[r2SCAN+rVV10 on rescaled PBEsol geometries] cobalt (Co) in P63/mmc, No. 194, step along [-12-10] (that of faces tilted towards (0001)) on the (10-11) surface, (10-12) vicinal slab, no reconstruction, step height 1 layer, terrace width 5.5 Å, short first interlayer spacing on the terrace, second-lowest-energy step-edge termination (PBEsol), minimum coordination number 7 at Co (remark: such dipoles came out smaller than the few measured ones): dipole moment per step-edge period μ_step (positive for a work function decrease) = 0.090 D
[rev-vdW-DF2] adsorbed RuO4 on the mixed Ru/Si-terminated (110) surface of CsCl-type RuSi with a precoverage of 12.3 O atoms per nm², simulation cell of 0.97 nm² in the surface plane (remark: the surface itself rearranges; the layer rearranges into a higher form than its reference, and a lower one may exist; an adsorbed state may be short-lived; the layer has a lower arrangement that the search missed; the search may have missed a lower arrangement of the layer; may include a further rebuilding of the surface): Bader net charge Q_ads = -3.85 e, adsorbate-induced work function change = 0.17 eV, maximum harmonic vibrational wavenumber of the adsorbate = 712 cm⁻¹
[harmonic transition-state theory on r2SCAN+rVV10//rev-vdW-DF2] reaction Cu(CF3C(O)CC(CF3)O)(cod)* → Cu(cod)* + CF3C(O)CC(CF3)O* on Al/Cu-terminated η2-CuAl(001) (axes b < c < a), cod: 1,5-cyclooctadiene (remark: the same calculation in rev-vdW-DF2 missed its lab check on barriers): log10(k_f/s⁻¹) at 200 °C = 10.7, log10(k_f/s⁻¹) at 300 °C = 11.1, log10(k_f/s⁻¹) at 400 °C = 11.3, log10 k_b (s⁻¹ per site, unit coverages) at 300 °C = 3.5
[r2SCAN+rVV10] wurtzite Zn0.67Mg0.33O with Sc on 8.33% of the cation sites and compensating vacancies on 4.17% of the cation sites, stress-free, one quasi-random Zn26Mg16Sc4O48 cell, lowest unconstrained path found for polarization reversal in 48 formula units (remark: not checked against measurements; its saddle is one of uniform reversal): barrier height for polarization switching = 16.8 meV per formula unit
[DD-PBE0 on HSE06 geometries] HZO (HfZrO4) in Pc, No. 7, tungsten–magnesium defect pair (W_Hf–Mg_Hf), polar orthorhombic phase, Hf and Zr in alternate (001) planes, charge -1, spin 1/2, about C1 symmetry, nucleus: Hf with 7 O at 2.03 to 2.26 Å, 3.81 Å from the atom with the most spin: spin-up minus spin-down electron count in the atom's Voronoi cell = 0.003 electrons
[r2SCAN with semicore states] amorphous In-Ga-Zn oxide (In:Ga:Zn = 1:4:1), O atom (bonded to 3 Ga and 1 Zn at 1.83 to 2.24 Å), defect-free, quenched sample 8 (remark: such values missed their lab check; a learned potential made the glass): ¹⁷O quadrupole coupling C_Q (eQV_zz/h) = -2.88 MHz
[PBEsol on HSE06 geometries] wurtzite aluminum nitride, molybdenum at the aluminum position (Mo_Al), charge -1, spin 2, about C1 symmetry, nucleus: Al with 4 N at 1.82 to 1.91 Å, 3.11 Å from the atom with the most spin (remark: the isotropic part lacks core polarization): isotropic component of the aluminum-27 hyperfine interaction = 8.51 MHz, b(²⁷Al) = (A_∥ − A_iso)/2 = -0.62 MHz
[PBEsol on HSE06 geometries] wurtzite gallium nitride in P63mc, No. 186, manganese–cadmium defect pair (Mn_Ga–Cd_Ga), charge 0, spin 3/2, about Cs symmetry, nucleus: Ga with 4 N at 1.94 to 1.97 Å, 3.17 Å from the atom with the most spin, mean of 2 alike: e²qQ/h for ⁶⁹Ga = 7.71 MHz, spin-up minus spin-down electron count in the atom's Voronoi cell = 0.008 electrons
[HSE06 hybrid DFT] V_O defect in the interface region of HfSiO4 on Si(001), lower Si(001)/a-HfSiO4 interface (interface 2), 2.9 Å into the a-HfSiO4, site bonded to 3 Hf (remark: one site in one model): net spin moment, q = 0 = 0.00 μB, d_min(Hf–Hf) across the vacancy, q = 0 = 3.55 Å
[LAK on r2SCAN geometries] non-crystalline In–Ga–Zn oxide with [In]:[Ga]:[Zn] = 2:1:1, O atom (bonded to 1 In, 1 Ga and 1 Zn at 1.83 to 2.10 Å), pristine structure from quench run 8 (remark: such values missed their lab check; a learned potential made the glass): ¹⁷O quadrupole coupling C_Q (eQV_zz/h) = 5.12 MHz
[r2SCAN meta-GGA] 4H-SiC in P63mc, Mg on Si's site, 4H polytype, charge -1, nearly C3v symmetry: average distance between the defect Mg and its 3 neighbouring C atoms in a supercell of 96 lattice sites sampled at a single k-point = 2.071 Å, total spin magnetic moment = 1 μB
[HSE06 ΔSCF] nitrided SiO2 on the polar faces of 4H-SiC, Si atom (bonded to 2 O at 1.64 to 1.66 Å, 1 C at 2.00 Å and 1 Si at 2.53 Å; 1.4 Å from the defect's centre; 1.3 Å into the amorphous SiO2 from the interface at the C face (000-1) of 4H-SiC) at an O vacancy (charge 0; 1.5 Å into the amorphous SiO2 from the interface at the C face (000-1) of 4H-SiC) in a stack (remark: atoms' shifts narrowly missed their lab check; one small model of the interface; the frozen core made Si's shifts 12% too large in test molecules): Si 2p binding energy shift with respect to the same atom without the defect = -0.67 eV
[r2SCAN ΔSCF on r2SCAN+rVV10 geometries] F-terminated m-HfO2(-111) (18.3 F nm⁻²), surface O atom (bonded to 3 Hf; 3.2 Å below the adsorbate-free surface's top heavy atom; one of 2 alike) beside intact adsorbed Sn(NMe2)4, adsorbed at an areal density of 0.76/nm² (remark: its lab check passed, but had no case like this; the surface is metastable, as it has a lower form; a bond of the surface opens): O 1s core ionization energy (relative to the vacuum level of the surface with no adsorbate, calibrated using one experimental peak) = 537.55 eV, O 1s chemical shift referenced to the substrate's own O 1s line = -0.28 eV, initial-state contribution to the O 1s core-level shift relative to the substrate peak = -0.28 eV, final-state (screening) contribution to the O 1s binding energy shift from the substrate line = 0.00 eV
[rev-vdW-DF2] loss of one I atom from adsorbed AlClI to the surface, forming AlCl* and I*, on Al-terminated Ni2Al3(10-11) (remark: this method missed its lab check): forward barrier E_a,fwd, referenced to the adsorbed reactant = 0.13 eV
[DD-RSH-CAM] Al7BN8 in Cm, No. 8, interstitial platinum atom (Pt_i), ordered phase of the alloy (remark: a lower state may be missing; spin-orbit coupling matters here, and is left out; less sure for a partly filled d or f shell; this method missed its lab check): (2+/4+) transition level above the valence band = 1.09 eV, (2+/4+) transition level below the conduction band = 4.81 eV, (+/2+) double donor level above the valence band = 1.24 eV, (+/2+) double donor level below the conduction band = 4.66 eV, (0/+) donor level above the valence band = 1.91 eV, (0/+) donor level below the conduction band = 3.98 eV
[optB88-vdW//rev-vdW-DF2] the reaction SiH2Cl2* → SiHCl2* + H* on Si-terminated TaSi2(10-12) precovered with 6.5 I per nm², 1.53 nm² cell (remark: not checked against measurements; the surface itself rearranges; an adsorbed state may be short-lived; it may split as it lands; the layer rearranges into a higher form than its reference, and a lower one may exist; the search may have missed a lower arrangement of the layer): Δ_rE for separately adsorbed species = 0.89 eV
[r2SCAN with HSE06 band edges] ceria (CeO2) in Fm-3m, No. 225, nickel at the cerium position (Ni_Ce) (remark: this method missed its lab check on levels): 0–0 transition energy for hole capture starting from charge state -2 = 1.93 eV, relaxation energy E_rel (hole capture, initial charge -2) = 0.65 eV, classical energy barrier for hole capture by multiphonon emission at charge -2 = 0.63 eV
[DFT-LDA] La-doped m-Hf0.25Zr0.75O2 (P21/c), 6.25 cat% La, with 1.56% compensating O vacancies, cell and ions relaxed to zero stress, single Zr23Hf7La2O63 SQS cell (remark: not checked against measurements): calculated band gap (counting any defect levels) = 3.46 eV
[r2SCAN + Kubo-Greenwood on PBEsol geometries] tungsten (W) in Im-3m, No. 229, randomly placed V atoms on W sites, concentration of 6.0 per 100 host sites, no thermal vibrations, isotropic average (remark: the extrapolation to zero broadening is over 20% unsure; spin-orbit coupling, which is left out, would probably raise it): residual electrical resistivity = 0.82 μΩ-cm, ratio of residual resistivity ρ_0 to defect content = 0.14 μΩ cm per % of sites
[r2SCAN meta-GGA] amorphous oxide of Ga and Zn in the atomic ratio 1:1, O atom (bonded to 1 Ga and 2 Zn; 3.15 Å from the defect) at an O vacancy holding two H (charge 0; as two H on metals; the missing O was bonded to 1 Ga and 2 Zn; nearest metals Ga at 1.8 Å, Zn at 2.0 Å, Zn at 2.1 Å, Zn at 2.8 Å and Zn at 3.7 Å) (remark: not checked against measurements; a learned potential made the glass; with the core hole its sign may differ): initial-state contribution to the O 1s binding energy shift from the average over O atoms in the defect-free film = -0.61 eV, initial-state contribution to the O 1s binding energy shift, referenced to the same atom with no defect present = 0.34 eV
[harmonic transition-state theory on r2SCAN+rVV10//rev-vdW-DF2] NH3* → NH2* + H* on acac-precovered Rh(211) (1.7 acac/nm²), 1.78 nm² cell, acac: acetylacetonate (remark: the same calculation in rev-vdW-DF2 missed its lab check on clean surfaces' barriers; any barrier to entering the layer is left out; the slab's lower magnetic state isn't used): log10(reaction probability per collision from the gas) at 300 °C, site blocking by the layer ignored = 0.0
[r2SCAN+rVV10] Hf2Si2O5N2 in the amorphous state, reaction Si-N + HCl → Si-Cl + H-N of one molecule with one Si-N bond, one reaction site chosen for its low-lying saddle point, scissile bond 1.75 Å, target Si with a first shell of 2 O and 2 N, leaving N shared by 3 Si at 110° and 120° to the scissile bond (remark: a learned potential made the glass; other bonds change too; the attacked bond doesn't fully break; a higher saddle may lie on the way): zero-point energy (ZPE) contribution to the transition state energy, referenced to the isolated molecule and the empty glass = 0.01 eV
[rev-vdW-DF2] α-cristobalite SiO2(101) with 4.9 single silanols per nm², band of the Sn-O stretch of OH bonded to Sn (one mode per cell) at the reacting site after the step Sn-O-H* + HfCl4 → Sn-O-HfCl3* + HCl (earlier: SnCl4 binds at O-H and loses Cl as HCl, then H2O replaces the grafted group's Cl with OH, releasing HCl (three times)), 1.6 nm² cell (remark: not checked against measurements; the product may have lower forms): integrated IR absorption intensity per cell, polarised along the surface normal = 2.9 km/mol
[r2SCAN meta-GGA] zinc-blende gallium arsenide in F-43m, No. 216, hydrogen–magnesium defect pair (H_i–Mg_Ga), charge 0, Cs symmetry, local vibrational mode: the 5th highest of 5, shared by the defect's Mg and H (remark: the cell may be too small): proportion of the vibrational mode's kinetic energy localised on the hydrogen of the defect = 0.52, proportion of the vibrational mode's kinetic energy localised on the magnesium of the defect = 0.25, proportion of the vibrational mode's kinetic energy carried by an As neighbour 2.47 Å away from the Mg of the defect (greater share of 2 such neighbours) = 0.06, mode kinetic energy fraction on As at 2.47 Å from the defect Mg atom (lower value of 2 such neighbors) = 0.06, tilt of the defect H atom's oscillation direction away from ⟨110⟩ = 0 degrees